Relaxed structures from a DFT study of these cases:
- the reaction Cu* + TMEDA(g) → Cu(TMEDA)* (TMEDA = tetramethylethylenediamine) at a top Cu atom (originally bonded to 3 Cl) on CuCl(110)
- the reaction Cu(TMEDA)* + Cl* → Cu vacancy + CuCl(TMEDA)(g) (TMEDA = tetramethylethylenediamine) at a top Cu atom (originally bonded to 3 Cl) on CuCl(110)
- the reaction Cu* + Cl* → Cu vacancy + CuCl(g) at a top Cu atom (originally bonded to 3 Cl) on CuCl(110)
- the reaction Cu* + Cl* + TMEDA(g) → Cu vacancy + CuCl(TMEDA)(g) (TMEDA = tetramethylethylenediamine) at a top Cu atom (originally bonded to 3 Cl) on CuCl(110)
- the etch reaction CuCl(s) + TMEDA(g) → CuCl(TMEDA)(g) (TMEDA = tetramethylethylenediamine) of bulk CuCl (F-43m)
- a top Cu atom (originally bonded to 3 Cl) carrying 1 TMEDA (TMEDA = tetramethylethylenediamine) on CuCl(110)

They can include metastable forms and reference structures, such as a clean host or a free molecule. Learned potentials proposed many of the starting structures, and made any amorphous part.

A slab (C6Cl40Cu40H16N2), relaxed in r2SCAN+rVV10 with the first 32 atoms held:
104
Lattice="13.0353 0 0 -4.3451 12.2898 0 0 0 27.5" pbc="T T F"
Cl 12.092 0.632 6
Cl 7.573 3.756 6.148
Cl -0.889 9.803 6.06
Cl 0.627 3.82 6.333
Cl 3.107 6.953 6.313
Cl 5.099 0.715 6.448
Cl 9.608 7.147 6.45
Cl 5.309 10.296 6.463
Cu 8.016 5.711 7.099
Cu 1.366 5.764 7.077
Cu 10.294 0.225 7.222
Cu 11.758 2.483 7.181
Cu 5.871 2.699 7.224
Cu 3.611 8.974 7.188
Cu -2.691 9.455 7.328
Cu -1.094 11.67 7.266
Cu 2.145 3.43 7.918
Cu 6.045 8.844 7.964
Cu 6.531 0.424 8.143
Cu -1.965 7.074 8.071
Cl 1.945 0.923 8.221
Cl 4.275 4.064 8.2
Cu 4.342 6.754 8.201
Cu 12.612 0.35 8.257
Cu 8.169 3.28 8.26
Cl 10.572 4.003 8.264
Cu -0.366 9.421 8.283
Cl 8.449 10.142 8.255
Cl 1.986 10.181 8.281
Cl 8.697 0.835 8.622
Cl 6.624 6.789 8.587
Cl 0.17 7.002 8.607
Cu 11.809 2.793 9.721
Cu 3.261 8.951 9.696
Cu 5.364 2.872 9.79
Cu 3.288 0.11 9.873
Cu -3.232 9.308 9.859
Cl 0.978 3.708 10.054
Cl 5.39 9.914 10.132
Cl 9.844 6.982 10.177
Cl 5.471 0.671 10.263
Cl 7.527 3.843 10.333
Cl 3.269 6.772 10.27
Cl -1.112 10.051 10.348
Cl 11.824 0.621 10.366
Cu 1.13 5.894 10.694
Cu 5.095 12.063 10.729
Cu 7.827 6.089 10.782
Cl 2.106 9.772 11.806
Cl 2.193 0.841 11.945
Cl 4.416 3.668 11.937
Cl 11.034 3.902 11.881
Cl 8.607 9.968 11.975
Cu 2.165 3.661 12.059
Cl -0.194 7.003 12.215
Cl 6.315 7.055 12.224
Cu 6.246 9.489 12.197
Cl 8.743 1.219 12.318
Cu 8.863 4.106 12.335
Cu 10.479 6.274 12.269
Cu 2.938 11.805 12.307
Cu 0.093 0.21 12.355
Cu 3.908 5.759 12.415
Cu -0.122 9.396 12.403
Cu -0.719 11.867 13.136
Cu -0.774 2.537 13.248
Cu 1.516 5.826 13.243
Cu 3.827 9.484 13.188
Cu 5.363 11.668 13.217
Cu 8.177 6.419 13.28
Cu 9.744 8.592 13.279
Cl 5.639 0.318 13.791
Cl 0.965 3.766 14.018
Cl 7.431 4.141 14.015
Cl 3.179 7.191 13.973
Cl 11.722 0.555 14.07
Cl -1.455 9.959 14.107
Cl 5.629 9.797 14.435
Cl 10.005 6.766 14.514
Cu 6.339 2.285 14.718
H 3.863 4.296 14.819
H 3.231 2.027 15.009
H 8.85 0.32 15.539
C 4.36 4.271 15.788
H 5.209 4.954 15.757
C 3.677 1.991 16.004
H 9.294 2.573 15.987
N 4.828 2.903 16.047
H 2.95 11.874 15.967
H 3.992 0.967 16.197
C 8.06 0.288 16.293
N 7.482 1.626 16.434
H 3.647 4.605 16.555
H 2.916 2.284 16.741
C 8.55 2.569 16.784
H 8.158 3.58 16.872
H 4.158 12.226 17.237
H 5.833 0.705 17.302
C 5.514 2.833 17.35
C 6.418 1.615 17.453
H 6.105 3.744 17.459
H 9.035 2.28 17.728
H 4.784 2.819 18.174
H 6.848 1.562 18.466

A slab (C6Cl40Cu40H16N2), relaxed in r2SCAN+rVV10 with the first 32 atoms held:
104
Lattice="13.0353 0 0 -4.3451 12.2898 0 0 0 27.5" pbc="T T F"
Cl 12.092 0.632 6
Cl 7.573 3.756 6.148
Cl -0.889 9.803 6.06
Cl 0.627 3.82 6.333
Cl 3.107 6.953 6.313
Cl 5.099 0.715 6.448
Cl 9.608 7.147 6.45
Cl 5.309 10.296 6.463
Cu 8.016 5.711 7.099
Cu 1.366 5.764 7.077
Cu 10.294 0.225 7.222
Cu 11.758 2.483 7.181
Cu 5.871 2.699 7.224
Cu 3.611 8.974 7.188
Cu -2.691 9.455 7.328
Cu -1.094 11.67 7.266
Cu 2.145 3.43 7.918
Cu 6.045 8.844 7.964
Cu 6.531 0.424 8.143
Cu -1.965 7.074 8.071
Cl 1.945 0.923 8.221
Cl 4.275 4.064 8.2
Cu 4.342 6.754 8.201
Cu 12.612 0.35 8.257
Cu 8.169 3.28 8.26
Cl 10.572 4.003 8.264
Cu -0.366 9.421 8.283
Cl 8.449 10.142 8.255
Cl 1.986 10.181 8.281
Cl 8.697 0.835 8.622
Cl 6.624 6.789 8.587
Cl 0.17 7.002 8.607
Cu 11.804 2.802 9.719
Cu 3.263 8.993 9.715
Cu -1.446 11.863 9.748
Cu 5.528 2.979 9.777
Cu -3.096 9.47 9.84
Cl 0.958 3.772 10.009
Cl 5.396 9.903 10.119
Cl 5.298 0.703 10.187
Cl 9.877 7.019 10.199
Cl 3.242 6.82 10.29
Cl 11.862 0.633 10.38
Cl 7.636 3.765 10.392
Cl -0.922 9.836 10.495
Cu 1.064 5.974 10.721
Cu 5.31 12.091 10.698
Cu 7.982 5.981 10.887
Cl 2.081 0.773 11.733
Cl 4.423 3.674 11.877
Cu 2.169 3.781 11.944
Cl 11.087 3.818 11.914
Cl 8.613 9.96 11.91
Cl 2.283 9.98 11.962
Cu 6.265 9.399 12.149
Cu 6.223 0.043 12.201
Cl 6.365 6.983 12.194
Cl 8.499 0.832 12.314
Cu 10.492 6.225 12.298
Cl -0.207 6.955 12.317
Cu 3.978 5.771 12.419
Cu 0.068 0.131 12.468
Cu 9.03 3.978 12.606
Cu 0.2 10.383 12.696
Cu 3.891 0.692 12.909
Cu 1.53 5.843 13.246
Cu 9.557 8.464 13.198
Cu 5.381 11.536 13.233
Cu -0.627 2.536 13.32
Cu 3.96 9.286 13.259
Cu 8.157 6.245 13.407
Cl 1.156 3.695 14.014
Cl 3.246 7.129 14.037
Cl -1.572 10.018 13.957
Cl 11.68 0.589 14.097
Cl 7.511 4.139 14.121
Cl 5.602 1.036 14.209
Cl 5.814 9.723 14.432
Cl 10.02 6.846 14.566
Cu -0.11 11.556 14.86
H 2.719 10.113 15.235
H 1.44 0.819 15.354
H 0.899 8.602 15.372
H -3.032 11.427 15.882
H 3.274 2.148 15.952
H 2.701 11.651 16.111
C 1.642 0.132 16.176
C 2.424 10.599 16.169
C 0.618 9.041 16.33
N 0.971 10.469 16.332
H -0.456 8.912 16.449
N 3.086 0.122 16.451
C 3.511 1.487 16.785
H 4.587 1.53 16.946
H 2.969 10.117 16.993
H 1.071 0.461 17.055
H 1.146 8.511 17.135
H -1.539 10.567 17.37
C -0.949 11.47 17.542
C 0.531 11.123 17.581
H 2.993 1.847 17.685
H 1.122 12.032 17.702
H 0.739 10.481 18.449
H -1.257 11.882 18.515

A slab (C6Cl40Cu40H16N2), relaxed in r2SCAN+rVV10 with the first 32 atoms held:
104
Lattice="13.0353 0 0 -4.3451 12.2898 0 0 0 27.5" pbc="T T F"
Cl 12.092 0.632 6
Cl 7.573 3.756 6.148
Cl -0.889 9.803 6.06
Cl 0.627 3.82 6.333
Cl 3.107 6.953 6.313
Cl 5.099 0.715 6.448
Cl 9.608 7.147 6.45
Cl 5.309 10.296 6.463
Cu 8.016 5.711 7.099
Cu 1.366 5.764 7.077
Cu 10.294 0.225 7.222
Cu 11.758 2.483 7.181
Cu 5.871 2.699 7.224
Cu 3.611 8.974 7.188
Cu -2.691 9.455 7.328
Cu -1.094 11.67 7.266
Cu 2.145 3.43 7.918
Cu 6.045 8.844 7.964
Cu 6.531 0.424 8.143
Cu -1.965 7.074 8.071
Cl 1.945 0.923 8.221
Cl 4.275 4.064 8.2
Cu 4.342 6.754 8.201
Cu 12.612 0.35 8.257
Cu 8.169 3.28 8.26
Cl 10.572 4.003 8.264
Cu -0.366 9.421 8.283
Cl 8.449 10.142 8.255
Cl 1.986 10.181 8.281
Cl 8.697 0.835 8.622
Cl 6.624 6.789 8.587
Cl 0.17 7.002 8.607
Cu 11.826 2.807 9.713
Cu 3.282 9 9.723
Cu 5.441 2.982 9.814
Cu -3.212 9.321 9.854
Cu -1.252 12.162 9.854
Cl 0.989 3.727 10.054
Cl 5.421 9.924 10.124
Cl 5.32 0.707 10.19
Cl 9.857 6.968 10.177
Cl 3.279 6.804 10.287
Cl 11.854 0.637 10.377
Cl 7.576 3.795 10.358
Cl -1.057 9.946 10.392
Cu 1.134 5.923 10.689
Cu 5.272 12.113 10.722
Cu 7.851 6.055 10.773
Cl 2.212 0.799 11.933
Cl 11.048 3.873 11.883
Cl 2.274 9.906 11.886
Cl 4.429 3.646 11.953
Cu 2.174 3.67 12.046
Cl 8.636 9.955 11.96
Cl -0.159 7.043 12.225
Cl 6.344 7.034 12.207
Cu 6.267 9.465 12.18
Cu 1.734 12.274 12.18
Cl 8.423 0.847 12.319
Cu 10.535 6.267 12.265
Cu 0.135 0.163 12.394
Cu 8.92 4.08 12.387
Cu 3.916 5.733 12.431
Cu 0.146 9.553 12.507
Cu 1.505 5.826 13.233
Cu 3.926 9.333 13.242
Cu 5.341 11.576 13.237
Cu -0.639 11.94 13.164
Cu -0.737 2.509 13.252
Cu 8.221 6.428 13.26
Cu 9.776 8.576 13.263
Cl 11.697 0.536 14.026
Cl 0.974 3.756 14.006
Cl 7.413 4.157 13.966
Cl 3.204 7.132 14.014
Cl -1.413 9.947 14.039
Cl 5.509 0.388 14.304
Cl 10.035 6.76 14.514
Cl 5.729 9.751 14.457
Cu 6.447 2.357 14.931
H 3.388 3.153 15.261
H 9.583 1.751 15.394
H 4.818 5.029 15.492
H 3.854 12.176 15.909
H 9.197 3.359 16.017
H 3.707 1.655 16.144
C 3.759 2.742 16.199
C 9.188 2.295 16.251
N 5.151 3.165 16.392
C 5.197 4.632 16.434
N 7.811 1.856 16.507
H 6.221 4.981 16.555
C 7.815 0.415 16.782
H 6.804 0.057 16.968
H 3.116 3.096 17.018
H 9.837 2.103 17.118
H 4.579 5.02 17.257
H 7.574 3.646 17.54
H 8.451 0.181 17.648
C 5.709 2.574 17.621
C 7.23 2.614 17.631
H 5.364 1.539 17.67
H 5.323 3.09 18.514
H 7.602 2.232 18.594

A slab (C6Cl40Cu40H16N2), relaxed in r2SCAN+rVV10 with the first 32 atoms held:
104
Lattice="13.0353 0 0 -4.3451 12.2898 0 0 0 27.5" pbc="T T F"
Cl 12.092 0.632 6
Cl 7.573 3.756 6.148
Cl -0.889 9.803 6.06
Cl 0.627 3.82 6.333
Cl 3.107 6.953 6.313
Cl 5.099 0.715 6.448
Cl 9.608 7.147 6.45
Cl 5.309 10.296 6.463
Cu 8.016 5.711 7.099
Cu 1.366 5.764 7.077
Cu 10.294 0.225 7.222
Cu 11.758 2.483 7.181
Cu 5.871 2.699 7.224
Cu 3.611 8.974 7.188
Cu -2.691 9.455 7.328
Cu -1.094 11.67 7.266
Cu 2.145 3.43 7.918
Cu 6.045 8.844 7.964
Cu 6.531 0.424 8.143
Cu -1.965 7.074 8.071
Cl 1.945 0.923 8.221
Cl 4.275 4.064 8.2
Cu 4.342 6.754 8.201
Cu 12.612 0.35 8.257
Cu 8.169 3.28 8.26
Cl 10.572 4.003 8.264
Cu -0.366 9.421 8.283
Cl 8.449 10.142 8.255
Cl 1.986 10.181 8.281
Cl 8.697 0.835 8.622
Cl 6.624 6.789 8.587
Cl 0.17 7.002 8.607
Cu 11.814 2.785 9.713
Cu 3.255 8.945 9.692
Cu 5.416 2.888 9.787
Cu 3.277 0.106 9.873
Cu -3.243 9.295 9.858
Cl 0.996 3.687 10.059
Cl 5.379 9.915 10.14
Cl 9.844 6.976 10.178
Cl 5.464 0.671 10.273
Cl 7.553 3.861 10.339
Cl 3.284 6.776 10.284
Cl -1.124 10.047 10.348
Cl 11.811 0.609 10.356
Cu 1.153 5.881 10.666
Cu 5.088 12.075 10.71
Cu 7.838 6.102 10.84
Cl 11.046 3.9 11.827
Cl 2.053 9.759 11.833
Cl 4.452 3.678 11.928
Cl 2.213 0.783 11.971
Cu 2.215 3.674 12.043
Cl 8.583 9.957 11.981
Cl -0.182 6.966 12.196
Cu 6.206 9.486 12.215
Cu 2.865 11.797 12.209
Cu 0.099 0.211 12.331
Cl 8.639 1.207 12.282
Cu 10.456 6.268 12.275
Cl 6.323 7.063 12.255
Cu 8.903 4.064 12.368
Cu -0.182 9.343 12.386
Cu 3.978 5.76 12.464
Cu -0.775 2.542 13.206
Cu 1.552 5.831 13.215
Cu 3.784 9.482 13.199
Cu 5.261 11.663 13.196
Cu 9.637 8.518 13.259
Cu -0.756 11.848 13.316
Cu 8.164 6.338 13.368
Cl 5.611 0.42 13.872
Cl 11.626 0.562 13.962
Cl 0.967 3.754 13.984
Cl 3.196 7.17 14.008
Cl 7.593 4.21 14.102
Cl -1.475 9.874 14.12
Cl 5.583 9.824 14.442
Cl 10.085 6.776 14.52
H 5.045 3.805 14.858
H 1.04 1.256 15.171
Cu 4.089 0.922 15.328
H -3.07 11.799 15.345
H 3.381 3.837 15.453
C 4.428 3.803 15.755
C 1.235 0.456 15.881
H 6.731 2.565 16.022
H 4.658 4.701 16.346
N 2.528 0.702 16.544
N 4.7 2.58 16.527
H 0.422 0.421 16.617
H 1.957 2.702 16.639
C 6.112 2.539 16.917
H -1.48 10.947 16.858
C 2.445 1.979 17.294
C -1.52 11.863 17.445
H 6.313 1.615 17.461
H 6.378 3.397 17.551
C 3.82 2.479 17.699
H -0.557 12.006 17.934
H 1.809 1.853 18.181
H 3.722 3.447 18.211
H -2.303 11.771 18.211
H 4.281 1.787 18.406
